{"compound": "Pb3Ru4Si", "space_group": "#146", "system": "neutral Pb_Si, supercell size: 32 atoms", "method": "HSE06 hybrid DFT", "calculated occupied-unoccupied gap [eV]": 0.111}
{"compound": "ordered AgGa0.5Al0.5Se2", "space_group": "#82", "system": "neutral V_Ag (site 2 of 2), 32-atom supercell, elemental reference states", "method": "DFT (PBE)", "remark": "doubtful: it includes the strain energy of another functional's geometry", "formation enthalpy [eV]": 0.52}
{"compound": "TaMoC2", "space_group": "P-6m2", "system": "neutral Mo vacancy, 36-atom cell", "method": "r2SCAN meta-GGA", "average outward relaxation of the first-neighbor shell around the defect [Å]": 0.176, "maximum displacement of a host atom from its unrelaxed position [Å]": 0.200}
{"compound": "rock-salt zirconium mononitride", "space_group": "#225", "system": "neutral V_Zr, 32-atom cell, Zr-rich growth conditions", "method": "DFT (PBEsol)", "formation enthalpy [eV]": 3.63}
{"compound": "PtSeTe", "space_group": "P3m1", "system": "neutral Se-on-Pt antisite, 27-atom cell", "method": "rev-vdW-DF2", "density of states within about 0.4 eV of the Fermi energy [states/eV per atom]": 0.381}
{"compound": "monoclinic indium(II) selenide", "space_group": "#12", "system": "two-dimensional structure, 1L", "method": "DFT-LDA", "remark": "doubtful: it includes the strain energy of another functional's geometry", "E_f [eV atom⁻¹]": -0.38}
{"compound": "211 MAX phase vanadium aluminium carbide", "system": "Mo_V, 1 in every 16 substituted", "method": "DFT (PBE)", "density of states within about 0.4 eV of the Fermi energy [states/eV per atom]": 0.567}
{"compound": "KH2N (100) surface", "space_group": "#138", "system": "9.9 Å thick layer", "method": "DFT (PBEsol)", "valence band maximum below the vacuum level [eV]": 3.69}